DFT results

Calculations on the orthorhombic Ti₈Ir₄PtAu₃Zn₂ (001) surface (space group No. 38) (slab: large) with learned potential, on a structure that it relaxed and DFT didn't yield an adsorption energy of CO by a learned potential, on a structure that it relaxed and DFT didn't of -0.51 eV, an adsorption energy of H2O by a learned potential, on a structure that it relaxed and DFT didn't of -0.22 eV and an adsorption energy of CO less that of H2O by a learned potential, on a structure that it relaxed and DFT didn't of -0.29 eV.

Calculations on Ni3Si4O12 (space group P-1) with r2SCAN+U yield a magnetic moment of 0.00 μB/atom.

With HSE, we obtain for rhombohedral MgIn₂Te₄ (space group No. 166) a computed band gap of 0.92 eV.

Calculations on monoclinic Na₈Ta₉N₁₈ (space group No. 12) with r²SCAN yield a density of 7.95 g/cm³, an energy above competing phases of 57 meV/atom and a states at Fermi level of 0.20 per eV per atom.

With r²SCAN, we obtain for the beta-Be₃N₂ (101̄0) surface a surface energy of 1.60 J/m2.

With r²SCAN, we obtain for Ta2W2C3N (space group Cmm2) a shear modulus of 241 GPa and a Young's modulus of 593 GPa.

Calculations on MnCoPtGe (space group F-43m) with r²SCAN yield a density of 11.53 g/cm³, an energy above competing phases of 90 meV/atom, a cohesive energy of 4.74 eV/atom and a states at Fermi level of 0.20 per eV per atom.

Calculations on tetragonal Mg₃In₂SnTe₈ (space group No. 81) with r2SCAN+rVV10 yield a bulk modulus of 26 GPa.

Calculations on Li2Y14SnSi15 (space group Pmm2) (no spin) with r²SCAN yield a volume of 21.7 Å³/atom.

Calculations on NiHfW3O12 (space group Pna21) with HSE yield a volume of 18.0 Å³/atom.

Calculations on the wurtzite MnSe (101̄0) surface with r2SCAN+rVV10 (remark: about 0.3 eV less on a face of like energy) yield a semilocal electron affinity of 3.99 eV and a semilocal ionisation energy of 6.33 eV.

Calculations on trigonal MgH₂ (space group No. 164) with r²SCAN yield a computed least direct gap of 5.38 eV.

Calculations on rhombohedral In₂Sn₂Te₃ (space group No. 166) with r2SCAN+rVV10 yield a volume of 31.3 Å³/atom.

Calculations on Sn2GeO6 (space group Pnnm) with r²SCAN yield a computed band gap of 1.78 eV.

With r2SCAN+rVV10, we obtain for the trigonal Na₂ThN₂ (112̄0) surface (space group No. 164) (atoms: as cut) a semilocal ionisation energy of 4.01 eV and a semilocal electron affinity of 1.74 eV.

Calculations on tetragonal Ir₂Ga₂Ge (space group No. 116) with r²SCAN yield a density of 12.72 g/cm³, a cohesive energy of 5.18 eV/atom and a states at Fermi level of 0.058 per eV per atom.

With r²SCAN, we obtain for the monoclinic Ba₃AgWO₆F (101) surface (space group No. 4) a surface energy of 0.56 J/m2.

Calculations on orthorhombic Y₄Pt₂N (space group No. 55) with r²SCAN yield a density of 7.96 g/cm³, an energy above competing phases of 190 meV/atom, a cohesive energy of 5.85 eV/atom and a states at Fermi level of 0.69 per eV per atom.

With r²SCAN, we obtain for monoclinic InTa₈B₂Te₈ (space group No. 8) a magnetic moment of 0.00 μB/atom.

Calculations on orthorhombic MoSiO₅ (space group No. 62) with r2SCAN+U+rVV10 yield a magnetic moment of 0.00 μB/atom.

Calculations on the orthorhombic La₂Pd₃Ge₅ (021) surface (space group No. 72) with r²SCAN yield a work function of 3.97 eV.

Calculations on the H interstitial in monoclinic CuGeSiP₃ (space group No. 8) with the study of a defect (r2SCAN, against HSE06's band edges) yield a defect's formation energy in mid-gap, under the growth that favours it of 1.69 eV.

Calculations on triclinic K₈Na₂In₂OS₇ (space group No. 1) with r2SCAN+rVV10 yield a density of 2.52 g/cm³, an energy above competing phases of 31 meV/atom and a cohesive energy of 3.29 eV/atom.

With r²SCAN, we obtain for Co16Si7BP8 (space group P1) (slab: large) an adsorption energy of NH3 by r2SCAN of -1.35 eV.